Formula	Symmetry	Case	Theory	Remark	Result
Cu1.083Ag1.917AsS4	Pmn2_1	random substitutional alloy	DFT-HSE06	-	E_c(k ≈ (0, 0, 0.34)) − E_VBM 1.59 eV
Ge0.75Sn0.25S	Pnma	random substitutional alloy	DFT-HSE06	-	band gap to the lowest conduction state at the zone centre (Γ) 1.73 eV; E_c(k ≈ (0, 0.48, 0.09)) − E_VBM 1.81 eV; E_c(k ≈ (0, 0.38, 0.22)) − E_VBM 1.81 eV
Hf0.629Zr0.371S2	P-3m1	random substitutional alloy	DFT-HSE06	-	E_c(M) − E_VBM 1.90 eV; E_c(k ≈ (0, 0.29, 0.26)) − E_VBM 2.11 eV
Bi1.5As0.5S3	Pnma	random alloy	DFT-HSE06	-	gap from the valence-band maximum to the conduction-band edge at zone-boundary k = (0.5, 0, 0.5) 2.21 eV; E_c(k ≈ (0, 0.26, 0)) − E_VBM 2.26 eV
Cu2ZnGeS1.5Se2.5	I-42m	random substitutional alloy	DFT-HSE06	-	gap from the valence-band maximum to the conduction-band edge at zone-boundary k = (0.5, 0.5, 0) 1.33 eV
MoS1.879Te0.121	R3m	random alloy	DFT-HSE06	-	E_c(k ≈ (0.34, 0.33, 0.5)) − E_VBM 1.46 eV; E_c(k ≈ (0.18, 0.18, 0)) − E_VBM 1.49 eV
Al0.631Ga0.369P	F-43m	random substitutional alloy	DFT-HSE06	-	E_c(k ≈ (0.85, 0, 0)) − E_VBM 2.37 eV
La0.875Y0.125ScO3	Pnma	random substitutional alloy	DFT-HSE06	-	E_c(k ≈ (0.05, 0.04, 0.25)) − E_VBM 5.98 eV; gap from the valence-band maximum to the conduction-band edge at zone-boundary k = (0.5, 0, 0.5) 6.26 eV
As0.467Sb1.533Te3	R-3m	random alloy	DFT-HSE06	-	E_c(k ≈ (0, 0.13, 1.23)) − E_VBM 0.65 eV; gap from the valence-band maximum to the conduction-band edge at zone-boundary k = (0.5, 0, 0.5) 0.66 eV; E_c(k ≈ (0.13, 0.13, 0)) − E_VBM 0.67 eV; E_c(k ≈ (0.07, 0.07, 0)) − E_VBM 0.70 eV; E_c(k ≈ (0.23, 0, 0.8)) − E_VBM 0.80 eV; gap from the valence-band maximum to the conduction-band edge at zone-boundary k = (0, 0.5, 1) 0.84 eV
Ge0.896Sn0.104Se	Pnma	random alloy	DFT-HSE06	-	E_c(k ≈ (0, 0.32, 0)) − E_VBM 1.45 eV; E_c(k ≈ (0, 0, 0.16)) − E_VBM 1.51 eV; E_c(k ≈ (0, 0.43, 0.1)) − E_VBM 1.53 eV; E_c(k ≈ (0, 0.31, 0.23)) − E_VBM 1.54 eV; E_c(k ≈ (0, 0.22, 0)) − E_VBM 1.73 eV; E_c(k ≈ (0, 0, 0.33)) − E_VBM 1.79 eV
Mg0.233Zn0.767SiAs2	I-42d	random alloy	DFT-HSE06	-	E_c(k ≈ (0.07, 0, 1)) − E_VBM 1.95 eV; gap from the valence-band maximum to the conduction-band edge at zone-boundary k = (0.5, 0.5, 0) 2.09 eV
ZrSe1.939O0.061	P-3m1	random substitutional alloy	DFT-HSE06	The cell didn't keep the structure that is given, since its atoms moved up to 0.9 Å from their sites, so its values are those of a distorted form	E_c(M) − E_VBM 1.20 eV
ZnSn0.375Ge0.625P2	I-42d	random substitutional alloy	DFT-HSE06	-	gap from the valence-band maximum to the conduction-band edge at zone-boundary k = (0.5, 0.5, 0) 1.91 eV; E_c(k ≈ (0, 0, 0.66)) − E_VBM 2.09 eV
Cu2CdSnTe3Se	I-42m	random alloy	DFT-HSE06	-	gap from the valence-band maximum to the conduction-band edge at zone-boundary k = (0.5, 0.5, 0) 0.79 eV
Cu2CdGeTe1.5Se2.5	I-42m	random substitutional alloy	DFT-HSE06	-	gap from the valence-band maximum to the conduction-band edge at zone-boundary k = (0.5, 0.5, 0) 1.02 eV
Ba0.5Sr0.5S3	P-42_1m	random substitutional alloy	DFT-HSE06	-	E_c(k ≈ (0, 0, 0.13)) − E_VBM 2.54 eV
Bi2S2.688Se0.312	Pnma	random substitutional alloy	DFT-HSE06	-	E_c(k ≈ (0, 0.26, 0)) − E_VBM 2.07 eV; E_c(k ≈ (0, 0.14, 0)) − E_VBM 2.10 eV; E_c(k ≈ (0.31, 0.31, 0)) − E_VBM 2.11 eV
GeS0.104Se0.896	Pnma	random substitutional alloy	DFT-HSE06	-	E_c(k ≈ (0, 0.36, 0)) − E_VBM 1.46 eV; E_c(k ≈ (0, 0.38, 0.22)) − E_VBM 1.49 eV; E_c(k ≈ (0, 0.48, 0.09)) − E_VBM 1.50 eV
IrAs0.75Sb2.25	Im-3	random substitutional alloy	DFT-HSE06	-	E_c(k ≈ (0.23, 0.21, 0)) − E_VBM 0.73 eV; energy gap E_g (VBM → CB at P) 0.81 eV
ScNb0.65Ta0.35O4	P2/c	random substitutional alloy	DFT-HSE06	-	E_c(k ≈ (0.33, 0, 0.37)) − E_VBM 5.36 eV; E_c(k ≈ (0.44, 0, 0.47)) − E_VBM 5.38 eV; E_c(k ≈ (0.49, 0.5, 0.25)) − E_VBM 5.43 eV; E_c(k ≈ (0, 0.5, 0.33)) − E_VBM 5.45 eV; E_c(k ≈ (0.37, 0, 0.05)) − E_VBM 5.55 eV; E_c(k ≈ (0.49, 0.31, 0.03)) − E_VBM 5.59 eV
Cu2ZnSiSe1.5S2.5	Pmn2_1	random substitutional alloy	DFT-HSE06	-	E_c(k ≈ (0, 0, 0.4)) − E_VBM 2.59 eV